| Crystal | Space group | System | Method | Result | expt. |
|---|---|---|---|---|---|
| Mg5AgIn | No. 123 | - | GAM | density of states within about 0.2 eV of the Fermi level 0.341 states/eV per atom | - |
| Sc3Ag2Hg | No. 123 | - | HSE12s | density of states within about 0.2 eV of the Fermi level 0.520 states/eV per atom | - |
| B2 CoFe | No. 221 | +1.6% strain applied along the [001] axis | r²SCAN | density of states within about 0.2 eV of the Fermi level 0.337 states/eV per atom; mean Fermi velocity 6.726 10⁵ m/s; spin polarisation near the Fermi level -23.43 %; largest spin moment on one atom 3.100 μB; orbital moment of the most magnetic element 0.046 μB; energy relative to the unstrained cell 1.772 meV/atom | unstrained CoFe (ordered CsCl type, Pm-3m): ordered moment = 3.05 μB (for Fe, approximate) |
| HfTi3C2N2 | No. 47 | ε_biax = +1% in the (001) plane | r²SCAN | density of states within about 0.2 eV of the Fermi level 0.291 states/eV per atom; energy relative to the unstrained cell 3.770 meV/atom; mean in-plane stress, positive in tension 5.881 GPa | - |
| Mn5Pt | No. 47 | - | TASK | density of states within about 0.2 eV of the Fermi level 0.889 states/eV per atom | - |
| NbMo2S3Se3 | No. 156 | +1% strain applied along the [1-100] axis | LDA+SOC | density of states within about 0.2 eV of the Fermi level 0.313 states/eV per atom | - |
| Ca2Au4GaGe3 | No. 115 | +1% strain applied along the [001] axis | TPSS | density of states within about 0.2 eV of the Fermi level 0.404 states/eV per atom | - |
| Ca2ZnIn2 | C2/m | - | HSE06 | density of states within about 0.2 eV of the Fermi level 0.440 states/eV per atom | - |
| CoAg2 | No. 139 | - | r²SCAN | density of states within about 0.2 eV of the Fermi level 0.653 states/eV per atom; mean Fermi velocity 4.247 10⁵ m/s; spin polarisation near the Fermi level -65.96 %; largest spin moment on one atom 2.007 μB | - |
| Co2TiSi2 | No. 139 | in the Co2HfSi2 lattice | r²SCAN | density of states within about 0.2 eV of the Fermi level 0.525 states/eV per atom | - |
| InCrFBrCl | No. 25 | FM | PBEsol | density of states within about 0.2 eV of the Fermi level 0.169 states/eV per atom; spin polarisation near the Fermi level 99.45 %; largest spin moment on one atom 3.436 μB | - |
| Ru2NiPdSi2 | No. 123 | - | LAK | density of states within about 0.2 eV of the Fermi level 0.705 states/eV per atom | - |